Simulation summary

formula  symmetry  method  remark  formation energy from the elements [eV atom⁻¹]  expt.
CuRh2O4  #227  MACE-MPA-0 (machine-learned potential)  -  -0.81  -
NiCo2SiGe  P-6m2  DFT (PBE)  -  -0.26  -
In3GaN4  Pm  PET-MAD-S 1.6 (machine-learned potential)  -  -0.22  -
SnSSe  #12  PBE+D3(BJ)  -  -0.44  -
AlInGaSe2S  #8  PET-OMat-S+D3(BJ) (machine-learned potential)  -  -0.63  -
ZrTi3O8  #65  MACE-MPA-0+D3(BJ) (machine-learned potential)  -  -3.27  -
SnSi2Ge3N8  #6  PET-OMat-S+D3(BJ) (machine-learned potential)  -  -0.44  -
SnSiGe2O8  #2  r2SCAN meta-GGA  doubtful: it includes the strain energy of another functional's geometry  -1.92  -
In2GaAl2P5  #160  PET-OMat-S (machine-learned potential)  -  -0.40  -
In3Ga3Sb5As  Cm  DFT-LDA  -  -0.14  -
HfZr3Ge4Si4  #21  DFT (PBEsol)  -  -0.62  -
Ni2CdPb  #187  PET-OMat-S (machine-learned potential)  -  0.04  -
Sb2Te3  #166  DFT-LDA  -  -0.13  formation enthalpy = -56.5 kJ/mol (rhombohedral, 298 K)
TiGeSi  C2/c  PET-OMat-S (machine-learned potential)  -  -0.47  -
Pd2SiGe  #4  PET-OMAD-S (machine-learned potential)  doubtful: it relaxed to a cell whose proportions differ from the given one's by over 8%  -0.46  -
ZnAlGaSe4  #82  DFT (PBEsol)  -  -0.70  -